Calculated properties

F8Hg2InK in P-1 / r2SCAN meta-GGA / energy above hull: 47 meV/atom / cohesive energy: 3.16 eV/atom / density: 6.54 g/cm³ / formation energy with spin-orbit coupling: -2.219 eV/atom